First-principles data

According to RPBE//r2SCAN+rVV10, the etch step (*Si)2CF2 + HF(g) → (*Si)CHF2 + *SiF (HF breaking the C-Si back bond; once the site has reacted with 1 F2; C in place of the reacting Si atom) on dimerized Si(100)-(2×1) with one terminal Si-F bond per dimer atom (1.18 nm² surface cell) (remark: not checked against measurements) has a ΔE_ads prior to reaction (< 0 when bound) of 0.12 eV and a reaction energy ΔE_r (product relative to isolated reactants) of -0.70 eV.